DFT results

Calculations on one Ne atom in amorphous SiO2 with transition-state theory on r²SCAN on r²SCAN+rVV10 geometries (remark: not checked against measurements; a learned potential made the glass; uncertain by an order of magnitude or more) yield a log₁₀[P/(mol m⁻¹ s⁻¹ Pa⁻¹)] for the dilute gas at 25 °C, 5-cell median of -20.2, a log₁₀[P/(mol m⁻¹ s⁻¹ Pa⁻¹)] for the dilute gas at 200 °C, 5-cell median of -17.8, a log₁₀[P/(mol m⁻¹ s⁻¹ Pa⁻¹)] for the dilute gas at 400 °C, 5-cell median of -16.6 and a log₁₀[P/(mol m⁻¹ s⁻¹ Pa⁻¹)] for the dilute gas at 900 °C, 5-cell median of -15.3.